Calculations on rhombohedral HoCa2SbO6 (space group R3) with DFT (r2SCAN) yield a holmium 5d occupation number per atom of 1.3, a normalized first moment of the occupied Ho 5d projected density of states about the VBM of -2.19 eV, an antimony 5s occupation number per atom of 0.7, a normalized first moment of the occupied Sb 5s projected density of states about the VBM of -7.00 eV, an antimony 5p occupation number per atom of 1.1 and a normalized first moment of the occupied Sb 5p projected density of states about the VBM of -3.83 eV.

Calculations on tetragonal CoUP2 (space group P4/nmm) with DFT (r2SCAN) yield a uranium 6d occupation number per atom of 2.8, a uranium 5f occupation number per atom of 3.0, a uranium 5f band centre (filled states only, Fermi level at zero) of -0.56 eV, a cobalt 3d occupation number per atom of 7.9, a cobalt 3d band centre (filled states only, Fermi level at zero) of -2.25 eV and a phosphorus 3p occupation number per atom of 3.4.

With DFT (r2SCAN), we obtain for orthorhombic AuCa2Si3 (space group Fmmm) a gold 5d occupation number per atom of 9.6, a gold 5d band centre (filled states only, Fermi level at zero) of -5.70 eV, a silicon 3p occupation number per atom of 3.5 and a silicon 3p band centre (filled states only, Fermi level at zero) of -3.34 eV.

With DFT (r2SCAN), we obtain for rhombohedral Ba3Ga2H6P6O18 (space group R-3) a hydrogen 1s occupation number per atom of 1.1, a normalized first moment of the occupied H 1s projected density of states about the VBM of -3.67 eV, a phosphorus 3p occupation number per atom of 1.5, a normalized first moment of the occupied P 3p projected density of states about the VBM of -5.01 eV, an oxygen 2p occupation number per atom of 5.1 and a normalized first moment of the occupied O 2p projected density of states about the VBM of -2.32 eV.

With DFT (r2SCAN), we obtain for orthorhombic CoUSi2 (space group Cmcm) a uranium 6d occupation number per atom of 3.0, a uranium 6d band centre (filled states only, Fermi level at zero) of -3.24 eV, a uranium 5f occupation number per atom of 2.9, a uranium 5f band centre (filled states only, Fermi level at zero) of -0.70 eV, a cobalt 3d occupation number per atom of 8.0 and a cobalt 3d band centre (filled states only, Fermi level at zero) of -1.93 eV.

Calculations on monoclinic Ce2RbBr6 (space group C2/c) with r2SCAN+U yield a bromine 4p occupation number per atom of 5.4 and a normalized first moment of the occupied Br 4p projected density of states about the VBM of -5.19 eV.

Calculations on rhombohedral Sc3MnRb3Te8 (space group R-3m) with r2SCAN+rVV10 yield a rubidium 4p occupation number per atom of 6.0, a rubidium 4p band centre (filled states only, Fermi level at zero) of -11.68 eV, a manganese 3d occupation number per atom of 5.4, a manganese 3d band centre (filled states only, Fermi level at zero) of -3.38 eV, a scandium 3d occupation number per atom of 1.7 and a tellurium 5s occupation number per atom of 1.8.

With DFT (r2SCAN), we obtain for orthorhombic Sn4Ni2EuCe (space group Amm2) a tin 5p occupation number per atom of 2.8 and a tin 5p band centre (filled states only, Fermi level at zero) of -2.90 eV.

With DFT (r2SCAN), we obtain for La3Ag4Si2 (space group C2/m) a silicon 3p occupation number per atom of 3.3 and a silicon 3p band centre (filled states only, Fermi level at zero) of -2.02 eV.

With r2SCAN+rVV10, we obtain for monoclinic C12H16Cl2O2 (space group P21/c) a carbon 2p occupation number per atom of 2.8, a normalized first moment of the occupied C 2p projected density of states about the VBM of -5.54 eV, a hydrogen 1s occupation number per atom of 0.7, a normalized first moment of the occupied H 1s projected density of states about the VBM of -5.87 eV, an oxygen 2p occupation number per atom of 4.3 and a normalized first moment of the occupied O 2p projected density of states about the VBM of -4.92 eV.

Calculations on Ce3ONS2 (space group C2/m) with DFT (r2SCAN) yield a nitrogen 2p occupation number per atom of 3.8, a nitrogen 2p band centre (filled states only, Fermi level at zero) of -3.12 eV, a sulfur 3p occupation number per atom of 4.7 and a sulfur 3p band centre (filled states only, Fermi level at zero) of -4.02 eV.

With r2SCAN+rVV10, we obtain for TaNiTe5 (space group Cmcm) a nickel 3d occupation number per atom of 8.8, a nickel 3d band centre (filled states only, Fermi level at zero) of -2.38 eV, a tantalum 5d occupation number per atom of 4.1, a tantalum 5d band centre (filled states only, Fermi level at zero) of -2.82 eV, a tellurium 5s occupation number per atom of 1.9 and a tellurium 5s band centre (filled states only, Fermi level at zero) of -11.45 eV.

Calculations on orthorhombic In3NaS5 (space group Pbam) with DFT (r2SCAN) yield an indium 5s occupation number per atom of 0.9, a normalized first moment of the occupied In 5s projected density of states about the VBM of -5.53 eV, an indium 5p occupation number per atom of 1.5, a sulfur 3p occupation number per atom of 4.7 and a normalized first moment of the occupied S 3p projected density of states about the VBM of -1.86 eV.

With r2SCAN+U, we obtain for monoclinic SnCr2TlO8 (space group C2/m) a tin 5s occupation number per atom of 0.6, a tin 5s band centre (filled states only, Fermi level at zero) of -8.83 eV, a tin 5p occupation number per atom of 0.8, a tin 5p band centre (filled states only, Fermi level at zero) of -6.61 eV, an oxygen 2p occupation number per atom of 4.7 and an oxygen 2p band centre (filled states only, Fermi level at zero) of -4.52 eV.

With DFT (r2SCAN), we obtain for tetragonal SnVLa (space group P4/nmm) a lanthanum 5d occupation number per atom of 2.1, a lanthanum 5d band centre (filled states only, Fermi level at zero) of -1.96 eV, a lanthanum 4f occupation number per atom of 0.2, a lanthanum 4f band centre (filled states only, Fermi level at zero) of -1.30 eV, a vanadium 3d occupation number per atom of 3.8 and a vanadium 3d band centre (filled states only, Fermi level at zero) of -1.37 eV.

Calculations on trigonal Sn2Ti2K2O7 (space group P-3m1) with DFT (r2SCAN) yield a potassium 3p occupation number per atom of 6.0, a normalized first moment of the occupied K 3p projected density of states about the VBM of -12.84 eV, a titanium 3d occupation number per atom of 2.1, a normalized first moment of the occupied Ti 3d projected density of states about the VBM of -3.84 eV, a tin 5s occupation number per atom of 1.5 and a normalized first moment of the occupied Sn 5s projected density of states about the VBM of -4.24 eV.